bare Cu(111), C atom (in C5H5Co; bonded to H, 2 C and Co; one of 5 alike) of the adsorbed product of the step Co(C5H5)(CO)* → Co(C5H5)* + CO* (earlier: CoCp(CO)2 dissociates at its bond to CO), coverage 1.14 per nm² by RPBE ΔSCF on r2SCAN+rVV10 geometries (remark: not checked against measurements; may be in another magnetic state; the product may have lower forms) → core-level C 1s binding-energy shift (relative to C bonded to H, 2 C and Co in gaseous CoCp(CO)2, after adding the adsorbate-free surface's work function) -2.23 eV
surface reaction SiH2I2* → SiH2I* + I* on silicon-terminated tetragonal WSi2(112) precovered with 9.6 CO/nm², slab cell with a surface area of 1.24 nm² by r2SCAN+rVV10//rev-vdW-DF2 (remark: the same calculation in rev-vdW-DF2 missed its lab check on clean surfaces' barriers; the surface itself rearranges; the layer rearranges into a lower form than its reference; an adsorbed state may be short-lived; the layer has a lower arrangement that the search missed; the barrier may be too high, as the path starts above the reactants' lowest state; counts from the reactant's rearranged layer; the top may be too high, as its layer is in a higher form than the reactant's; the search may have missed a lower arrangement of the layer; may include a further rebuilding of the surface; the layer is metastable; only an estimate, as no saddle converged) → intrinsic activation energy of the surface step, from the adsorbed reactant 1.93 eV, reverse barrier referenced to the products adsorbed separately 3.78 eV
germanium, substitutional nitrogen impurity next to a substitutional gallium impurity, at the measured lattice, charge 0, atom: Ge with 1 N at 2.08 Å and 3 Ge at 2.50 to 2.52 Å, 2.1 Å from the defect by HSE06 ΔSCF on r2SCAN geometries (remark: such values missed their lab check; one k-point can split like atoms by about 0.3 eV) → ΔEB(Ge 2p) relative to the perfect crystal 0.70 eV
InGaZnO4 (R3m) with [Sb_Zn] = 4.9×10²⁰ cm⁻³ (4% of all Zn sites), crystalline, Ga and Zn in distinct layers, ordered neutral dopants, lattice constants fixed at pristine r2SCAN values, dopant site symmetry m, SOC neglected by TASK on r2SCAN geometries (remark: the same calculation in HSE06 missed its lab check) → free-carrier optical mass for light polarised along c (rigid-band host, equal electron concentration) 0.376 m0, m*_opt ⊥ c (undoped host, rigid bands, same n) 0.366 m0
alpha-aluminum oxide, aluminum-site zirconium next to oxygen-site fluorine, charge +1, spin 1/2, about C1 symmetry, nucleus: Al with 6 O at 1.83 to 1.98 Å, 3.56 Å from the atom with the most spin by DD-PBE0 on HSE06 geometries (remark: the isotropic part lacks core polarization) → isotropic ²⁷Al HFCC 11.4 MHz, axial part b of the aluminum-27 hyperfine interaction (A∥ = A_iso + 2b) 0.90 MHz
layered hexagonal (held flat) AlN with Mg on 25% of the cation sites and Zr on 25% of the cation sites, with the dopants filling whole columns along c, stress-free, Al24Mg12Zr12N48 cell by r2SCAN+rVV10 → effective coordination number (ECN) of Al 4.1, mean bond length around Al 1.954 Å, effective coordination number (ECN) of Mg 4.8, mean bond length around Mg 2.127 Å, effective coordination number (ECN) of Zr 4.7, mean bond length around Zr 2.110 Å
monoclinic hafnia (P2_1/c), hafnium-site tungsten next to hafnium-site lutetium, charge 0, spin 1/2, about C1 symmetry, nucleus: Hf with 7 O at 2.04 to 2.23 Å, 3.41 Å from the atom with the most spin by DD-PBE0 on HSE06 geometries → net unpaired spin inside the atomic Voronoi polyhedron 0.006 electrons
glassy HfOF2, reaction Hf* + 4 F* + TMEDA(g) → Hf vacancy + HfF4(TMEDA)(g) (TMEDA = tetramethylethylenediamine) at a top Hf atom (originally bonded to 6 F), 1.39 nm² slab cell by RPBE//r2SCAN+rVV10 (remark: not checked against measurements; one site of one small amorphous model) → overall reaction energy, normalised to the number of atoms removed -0.23 eV
the reaction Cu(hfac)(cod)* → Cu(hfac)* + cod* on Al-terminated θ-CuAl2(001) precovered with 21.9 Cu per nm², 1.83 nm² cell, cod: 1,5-cyclooctadiene, hfac: hexafluoroacetylacetonate by harmonic transition-state theory on RPBE//rev-vdW-DF2 (remark: the surface itself rearranges; the layer rearranges into a lower form than its reference; an adsorbed state may be short-lived; it may split as it lands; the barrier may be far too high, as the path may not begin at the reactant's lowest pose; counts from the reactant's rearranged layer; the top may be too high, as its layer is in a higher form than the reactant's; the layer is metastable; only an estimate, as no saddle converged; may be too fast, as any rise to the separated fragments isn't counted; the reactant is unbound in this method, so this means little) → lg(k_fwd/s⁻¹) at 200 °C 8.2, lg(k_fwd/s⁻¹) at 300 °C 8.9, lg(k_fwd/s⁻¹) at 400 °C 9.4
B_i at the Σ3 (111)[1-10] symmetric tilt GB of fluorite-structured NiSi2, solute coverage of one atom per 0.88 nm² by PBEsol (remark: not checked against measurements; on the faces it's nearly two separate defects) → Rice-Wang change in work of separation per solute atom, solute left in its as-cleaved position (negative if embrittling) 1.41 eV
amorphous HfO2 on amorphous InGaZn4O7, O atom (bonded to 1 Zn at 1.93 Å and 2 Hf at 2.00 to 2.16 Å; 3.5 Å from the defect's centre; 1.2 Å into the amorphous HfO2 from the interface) at an O vacancy (charge +2; 2.0 Å into the amorphous InGaZn4O7 from the interface) in a stack by r2SCAN ΔSCF on HSE06 geometries (remark: atoms' shifts narrowly missed their lab check; one small model of the interface; includes a wider rearrangement of the stack; atoms move off their sites) → oxygen 1s binding energy minus its average over the interior of the amorphous HfO2 lacking the defect 0.48 eV
gas-phase ion-pair formation e⁻ + SnH3(NMe2) → SnH3⁻ + NMe2⁺ (rearranged) + e⁻ by PBE0-D3(BJ)//ωB97X-D3(BJ) (remark: not checked against measurements) → reaction threshold energy from thermochemistry at 0 K 6.45 eV